First-principles data

La2Pt4AuSb3 [P-4m2]; r²SCAN; absorption cross section per particle volume (C_abs/V) for a small sphere immersed in water, 400 to 700 nm 17 μm²/μm³; absorption cross section per particle volume (C_abs/V) for a small sphere immersed in water, 700 to 1350 nm 6.8 μm²/μm³
Y2Pd2Sn [No. 71]; r²SCAN; absorption cross section per particle volume (C_abs/V) for a small sphere immersed in water, 400 to 700 nm 21 μm²/μm³; absorption cross section per particle volume (C_abs/V) for a small sphere immersed in water, 700 to 1350 nm 4.7 μm²/μm³
CoPt2Zn [Pmmm]; r²SCAN; absorption cross section per particle volume (C_abs/V) for a small sphere immersed in water, 400 to 700 nm 13 μm²/μm³; absorption cross section per particle volume (C_abs/V) for a small sphere immersed in water, 700 to 1350 nm 5.6 μm²/μm³
Y3Ni2Si3 [No. 63]; r²SCAN; absorption cross section per particle volume (C_abs/V) for a small sphere immersed in water, 400 to 700 nm 15 μm²/μm³; absorption cross section per particle volume (C_abs/V) for a small sphere immersed in water, 700 to 1350 nm 6.1 μm²/μm³